Calculated properties

r²SCAN+rVV10 with HSE06 band edges predicts that Ia-3 yttrium oxide (110) covered by Pm-3m TiIr3 (110) (remark: this method failed a lab check: a barrier's change between two metals on one substrate) has a Φ_Bn of 2.13 eV and a Φ_Bp of 3.55 eV.
r²SCAN+rVV10 with HSE06 band edges predicts that Pnnm indium monosulfide (100) with a Fm-3m sodium chloride (110) overlayer has a band offset VBM(film) − VBM(substrate) of -1.63 eV and a band offset CBM(film) − CBM(substrate) of 3.17 eV.
r²SCAN+rVV10 gives Fm-3m NiSi2(111) on P63mc ZnO(0001)A a minimum interfacial distance of 1.66 Å and a dipole-induced potential shift at the interface of 1.17 eV.
r²SCAN+rVV10 predicts that P63/mmc BN(0001) on R-3m Ca2PI(0001) has a work of separation per unit area of 0.161 J m-2, a minimum interfacial distance of 3.52 Å and a dipole-induced potential shift at the interface of -0.0912 eV.
PBEsol predicts that the (121) Zr3P surface (space group Pnma) has a surface energy σ of 1.99 J m-2.
a dielectric-dependent hybrid+SOC gives a lead titanate/NaTa0.5Sb0.5O3 heterostructure grown on AgNbO3(001) a band offset VBM(first layer) − VBM(second layer) of 1.63 eV, a computed band gap E_g of the first layer of 2.46 eV and a computed band gap E_g of the second layer of 5.12 eV.
r²SCAN+rVV10 with HSE06 band edges gives Fm-3m barium telluride (100) with a Fm-3m potassium chloride (100) overlayer a band offset VBM(film) − VBM(substrate) of -3.12 eV and a band offset CBM(film) − CBM(substrate) of 1.43 eV.
r²SCAN predicts that TiTa3C2 (space group P21/c) has a bulk modulus B of 248 GPa.
r²SCAN+rVV10 predicts that Fm-3m yttrium dihydride (111) on F-43m zinc sulfide (111)A, fit 2 (remark: this method failed a lab check: work of separation) has a work of separation per unit area of 1.16 J m-2.
r²SCAN+rVV10 predicts that Fd-3m LaRu2 (110) on Pmc21 AlGaN2 (100) [wurtzite (11-20)] (remark: this method failed a lab check: work of separation) has a work of separation per unit area of 2.50 J m-2.
HSE06+SOC predicts that a GaP0.5Sb0.5/aluminum phosphide heterostructure grown on GaAs0.625P0.375(001) has a band offset CBM(second layer) − CBM(first layer) of -0.562 eV, a band offset VBM(first layer) − VBM(second layer) of 1.54 eV, a computed band gap E_g of the first layer of 1.07 eV and a computed band gap E_g of the second layer of 2.04 eV.
r²SCAN+rVV10 gives Fm-3m copper (111) on I41/amd hafnium silicate (100) a minimum interfacial distance of 1.98 Å and a dipole-induced potential shift at the interface of 0.339 eV.
r²SCAN+rVV10 gives Fm-3m magnesium oxide (100) on Fd-3m MgRh2O4 (100) a work of separation per unit area of 1.51 J m-2, a minimum interfacial distance of 2.01 Å and a dipole-induced potential shift at the interface of -0.804 eV.
HSE06+SOC predicts that Zn0.5Cd0.5Se/Zn0.375Cd0.4375Mg0.1875Se on InP(001) has a band offset CBM(second layer) − CBM(first layer) of 0.122 eV, a band offset VBM(first layer) − VBM(second layer) of 0.137 eV, a computed band gap E_g of the first layer of 1.75 eV and a computed band gap E_g of the second layer of 2.01 eV.
r²SCAN+rVV10 gives Ia-3 lanthanum oxide (110) on I4mm BST50 (100) [perovskite (110)] a work of separation per unit area of 1.29 J m-2, a minimum interfacial distance of 1.87 Å and a dipole-induced potential shift at the interface of -2.04 eV.
r²SCAN+rVV10 with HSE06 band edges gives Pbam calcium orthostannate (010) with a P63/mmc tungsten diselenide (0001) overlayer a band offset VBM(film) − VBM(substrate) of 1.43 eV and a band offset CBM(film) − CBM(substrate) of -1.62 eV.
r²SCAN+rVV10 gives Fm-3m sodium chloride (110) on R-3 zinc silicate (11-20) a work of separation per unit area of 0.779 J m-2, a minimum interfacial distance of 2.15 Å and a dipole-induced potential shift at the interface of -2.19 eV.
HSE06+SOC gives an In0.125Ga0.875As0.125Sb0.875/Al0.25Ga0.75Sb heterostructure grown on GaSb(001) a band offset CBM(second layer) − CBM(first layer) of 0.391 eV, a band offset VBM(first layer) − VBM(second layer) of 0.0847 eV, a computed band gap E_g of the first layer of 0.404 eV and a computed band gap E_g of the second layer of 0.880 eV.
r²SCAN gives Fe4Co3B2 (space group P4/mmm) a bulk modulus B of 207 GPa.
r²SCAN+rVV10 gives Fm-3m NaCl(110) on F-43m CdSe(110), fit 2 a work of separation per unit area of 0.261 J m-2, a minimum interfacial distance of 2.71 Å and a dipole-induced potential shift at the interface of -0.639 eV.
r²SCAN gives ScZrTiOs3 (space group I4/mmm) a volume of 16.1 Å³ per atom.
r²SCAN+rVV10 gives 2L-MgAl2S4 (remark: this method failed a lab check: work of separation) a separation energy per unit area of 0.240 J m-2.
r²SCAN+rVV10 with HSE06 band edges gives I-42m copper cadmium tin sulfide (001) with a P4/nmm bismuth oxychloride (001) overlayer a band offset VBM(film) − VBM(substrate) of -2.78 eV and a band offset CBM(film) − CBM(substrate) of -0.491 eV.
r²SCAN+rVV10 with HSE06 band edges gives P63mc gallium nitride (10-10) covered by Im-3m tantalum (100) (remark: this method failed a lab check: a barrier's change between two metals on one substrate) a Φ_Bn of 0.643 eV and a Φ_Bp of 2.56 eV.
r²SCAN gives TaB2 on GaAs(001) an interface energy per unit area of 1.36 J m-2.
an estimate of the branch point (r²SCAN+rVV10) predicts that In3ClF2 (space group R3) has a charge neutrality level above the VBM of 0.06 eV.
r²SCAN+rVV10 with HSE06 band edges predicts that F-43m zinc sulfide (110) covered by P63/mmc zirconium (0001) (remark: this method failed a lab check: a barrier's change between two metals on one substrate) has a Φ_Bn of 0.910 eV and a Φ_Bp of 2.49 eV.
r²SCAN+rVV10 predicts that Fm-3m NaBr(110) on R3m InGaZnO4(11-20) has a work of separation per unit area of 0.663 J m-2, a minimum interfacial distance of 2.19 Å and a dipole-induced potential shift at the interface of -0.0886 eV.
r²SCAN+rVV10 gives Fd-3m calcium pyrotantalate (110) on I-42d copper aluminum disulfide (110) a work of separation per unit area of 0.915 J m-2, a minimum interfacial distance of 1.76 Å and a dipole-induced potential shift at the interface of -1.90 eV.
r²SCAN+rVV10 gives Fm-3m silver (110) on P21/m Nb2Se3 (10-1) a work of separation per unit area of 0.981 J m-2, a minimum interfacial distance of 2.70 Å and a contact potential difference V_CPD of -0.554 eV.
r²SCAN+rVV10 predicts that Fm-3m VN(100) on R-3m ScAlCO(10-11) (remark: this method failed a lab check: work of separation) has a work of separation per unit area of 1.68 J m-2.
r²SCAN+rVV10 gives an osmium (0001) coating on TaN-ended ε-TaN-type tantalum nitride (0001) an interface separation energy of 3.10 J m-2, an adhesion work (no more than twice the surface energy of the metal) of 3.10 J m-2, a contact angle of 98.6 degrees and an interfacial distance of 2.03 Å.